harmonic transition-state theory on rev-vdW-DF2 gives the reaction TiCpCl3* → TiCl3* + (Cp)* on Si-terminated C54-TiSi2(111) precovered with 17.6 Ti per nm² (lateral cell area: 1.36 nm²) (remark: this method missed its lab check on clean surfaces' barriers; the program warned about an electronic state; an adsorbed state may be short-lived; it may split as it lands; DFT didn't follow the whole path; may be too fast, as any rise to the separated fragments isn't counted) a log10(kf/s⁻¹) at 200 °C of 6.1, a log10(kf/s⁻¹) at 300 °C of 7.3 and a log10(kf/s⁻¹) at 400 °C of 8.2.
HSE06 gives an H interstitial near where Al2SiO5 meets the (0001) face of GaN (interface 2: Al2SiO5 on the (000-1) N-terminated face of GaN, site 0.3 Å into the GaN, bonded to 1 N at q = +1, to 1 Si at q = -1) (remark: one site in one model; the H stays a proton, with its electrons on the stack's own atoms; this method missed its lab check) an isotropic hyperfine coupling constant A_iso of the 29Si nucleus with the most spin density, charge state 0 of -1051.3 MHz.
PBEsol on HSE06 geometries gives the scandium–scandium complex (ScHf–ScHf) in ordered Hf0.5Zr0.5O2 in Pc (polar orthorhombic phase, Hf and Zr in alternate (001) planes, charge -1, spin 1/2, about C1 symmetry, nucleus: Sc with 7 O at 2.06 to 2.30 Å, part of the defect, 2.25 Å from the atom with the most spin) (remark: transition-metal guests' couplings missed their lab check; this charge is never the stable one) an a_iso(⁴⁵Sc) of -8.70 MHz and an anisotropic hyperfine constant b of ⁴⁵Sc (A∥ = a + 2b) of 0.63 MHz.
LAK on r2SCAN geometries gives a Zn atom (bonded to 4 O at 1.92 to 2.00 Å) (the lower in coupling of 2 such) in amorphous oxide of In and Zn in the atomic ratio 1:3 (defect-free, melt-quenched sample 7) (remark: such values missed their lab check; a learned potential made the glass) a ⁶⁷Zn C_Q of 16.9 MHz.
r2SCAN+rVV10 gives the reaction Si-Si + HCl → Si-Cl + H-Si of one molecule with one Si-Si bond in Si-rich a-SiN:H with 13 at.% H (Si52N56H16 model) (at one 2.43 Å bond picked for a low transition state, with the attacked Si bonded to 3 N and 1 Si, and the leaving Si to 1 H, 2 N and 1 Si at angles of 106°, 110° and 117° to the bond, with the molecule beside it, before it reacts) (remark: the glass is a bond-switching model) a Bader atomic charge Q of the attacked silicon centre of 2.20 e, a Bader charge q(Si) of the leaving atom of 2.28 e, a Bader charge on the Cl atom of the molecule of -0.43 e and a Bader charge of the transferred hydrogen of 0.36 e.
PBEsol predicts that an ordered alloy formed by replacing 1 out of every 16 W atoms with Ti in W (tungsten) in Im-3m (uncharged W15Ti ordered cell, symmetry Pm-3m, pulled along [100] under uniaxial stress) has a Cauchy stress at 1% tensile strain of 4.23 GPa, a Cauchy stress at 2.5% tensile strain of 10.0 GPa, a Cauchy stress at 5% tensile strain of 17.8 GPa, a Cauchy stress at 7.5% tensile strain of 23.6 GPa, a Cauchy stress at 10% tensile strain of 27.5 GPa and a Cauchy stress at 12.5% tensile strain of 30.1 GPa.
LAK on r2SCAN geometries gives a Zn atom (bonded to 4 O; 3.29 Å from the defect) at an O vacancy holding one H (charge +1; as H on metal; the missing O was bonded to 2 Ga and 1 Zn; nearest metals Zn at 1.9 Å, Ga at 2.0 Å, Ga at 2.4 Å, Zn at 3.2 Å and Ga at 3.3 Å) in amorphous oxide of Ga and Zn in the atomic ratio 1:2 (remark: such values missed their lab check; a learned potential made the glass) a ⁶⁷Zn C_Q of 21.2 MHz.
r2SCAN+rVV10 gives the band of the Al-Si stretch of Si bonded to Al and three C (mixed with the motion of the slab's own bonds; 2 modes per cell) at the reacting site before the step SiMe3* → SiMe2* + Me* (earlier: SiMe3(NMe2) dissociates at its bond to NMe2) on bare Al(111) (1.1 nm² cell) (remark: such values missed their lab check in r2SCAN+rVV10) a harmonic vibrational frequency (intensity-weighted average) of 376 cm⁻¹ and a harmonic vibrational frequency upon H-to-D isotopic substitution of 348 cm⁻¹.
LAK on r2SCAN geometries predicts that a Ga atom (bonded to 4 O; 2.33 Å from the defect) at an O vacancy holding two H (charge +2; as one H on metal and a hydroxyl; the missing O was bonded to 1 Ga and 3 Zn; nearest metals Zn at 1.9 Å, Zn at 2.0 Å, Zn at 2.3 Å, Ga at 3.1 Å and Zn at 3.4 Å) in amorphous oxide with a metal composition of In:Ga:Zn = 2:1:3 (remark: such values missed their lab check; a learned potential made the glass) has a ⁷¹Ga quadrupolar coupling constant C_Q of -19.6 MHz.
r2SCAN ΔSCF on r2SCAN+rVV10 geometries gives a C atom (in C4H12NOSi; bonded to 3 H and N; one of 2 alike) of the adsorbed product of the step O-SiMe2(NMe2)* + N2O → O-SiMe(NMe2)(OMe)* + N2 (earlier: SiMe2(NMe2)2 binds at O-H and loses NMe2 as HNMe2) on (101) surface of α-cristobalite SiO2 with a single-silanol density of 4.9 nm⁻² (surface coverage 0.61 nm⁻²) (remark: not checked against measurements; the product may have lower forms) a C 1s photoemission peak shift on the binding-energy scale, taking C coordinated to 3 H and one N in vapor-phase SiMe2(NMe2)2 as zero of 0.32 eV.
rev-vdW-DF2//r2SCAN+rVV10 predicts that PH3 adsorbed on Ge(111), with one H on each top Ge atom (coverage 0.80 per nm², intact) (remark: not checked against measurements) has an E_ads (negative for stable adsorption) of -0.13 eV.
LAK on r2SCAN geometries gives an O atom (bonded to 1 In, 1 Ga and 2 Zn; 3.79 Å from the defect) at interstitial H (charge -1; as a hydroxyl; nearest metals In at 2.4 Å, In at 2.6 Å, Zn at 2.6 Å, Zn at 2.8 Å and Ga at 2.9 Å) in a-InGaZnO4 obtained at a quenching rate of 270 K ps⁻¹ (remark: such values missed their lab check; a learned potential made the glass; it may ionize in a larger cell; metals trap two of the electrons, and in HSE06 such forms are almost never as stable as charge +1; includes a lasting rearrangement of the glass) an oxygen-17 quadrupolar coupling C_Q of 3.17 MHz.
rev-vdW-DF2 gives the reaction Cu(hfac)(cod)* → Cu(CF3C(O)CC(CF3)O)(cod)* + H* on Al/Cu-terminated η2-CuAl(001) (axes b < c < a) (cod: 1,5-cyclooctadiene, hfac: hexafluoroacetylacetonate) (remark: this method missed its lab check; it probably has a faster way to split) a transition-state energy relative to the gas-phase reactant of -0.84 eV.
r2SCAN predicts that an O atom (bonded to 1 In and 2 Ga; 3.84 Å from the defect) at interstitial H (charge -1; as a hydroxyl; nearest metals Zn at 2.2 Å, In at 2.4 Å, In at 2.6 Å, In at 2.8 Å and Ga at 3.3 Å) in amorphous oxide with a metal composition of In:Ga:Zn = 2:3:1 (remark: such values missed their lab check; a learned potential made the glass; metals trap two of the electrons, and in HSE06 such forms are almost never as stable as charge +1) has an oxygen-17 quadrupolar coupling C_Q of 5.43 MHz and an asymmetry parameter of the nuclear quadrupole interaction of 0.44.
r2SCAN+rVV10 on r2SCAN geometries predicts that one impact of a neutral 50 eV Ar atom on Mo(110), with half a layer of O in threefold hollows (2×1) (incident at 75° from the normal, on a line that passes 1.74 Å from O 1.1 Å above the top and 1.92 Å from O 1.1 Å above the top, slab at 0 K) (remark: not checked against measurements; one trajectory, not a mean) has a net energy change of the relaxed slab plus any departed species at rest, relative to the pristine slab and the free projectile of 0.43 eV.
r2SCAN+rVV10 predicts that the reaction Ge-Se + H2 → Ge-H + H-Se of one molecule with one Ge-Se bond in GeSe2 (amorphous) (one 2.53 Å bond screened for a low transition-state energy, first shell of attacked Ge: 3 Se, of leaving Se: 2 Ge at 89° from the bond, before the molecule is introduced) (remark: a learned potential made the glass) has a Bader atomic charge Q of the attacked germanium centre of 0.70 e and a Bader charge q(Se) of the leaving atom of -0.55 e.